Computed values

formula	space group	theory	lowest zone-center optical phonon frequency (negative if imaginary) [1/cm]
ZnHfN2	I-42d	PET-OMat-S (machine-learned potential)	128.7
Cd3SnSe4	I-42m, tetragonal	r²SCAN	32.43